With GGA-PBEsol, we obtain for the ordered InP₀.₅Sb₀.₅(11-20) surface in R3m, no. 160 (4.4 Å thick) an E_vac − E_CBM of 3.64 eV.